DFT results

At the DFT-HSE06 level, the (010) surface of TiV3O8 [Immm] (9.7 Å film) shows a largest local magnetic moment (spin contribution) of 1.429 Bohr magnetons.
According to DFT-PBEsol, a free-standing 2D crystal of Cr4O4Br3Cl has a largest local magnetic moment (spin contribution) of 2.380 Bohr magnetons and an E_mix (reference: CrOBr and CrOCl sheets of the same type) of -0.395 meV atom⁻¹.